First-principles data

* the aqueous cleavage of the Si-Cl bond of Si(OSiH3)3-Cl (a cluster model of SiO2 with leftover Cl) by water, 3 further explicit waters, in pure water, direct path with no adduct: ωB97M-V/C-PCM//B3LYP-D4 (remark: this method missed its lab check; the change with temperature is unreliable) log10 of the Eyring rate per bond in s⁻¹ (80 °C, in pure water) 4.4, log10 of the Eyring rate per bond in s⁻¹ (160 °C, in pure water) 4.5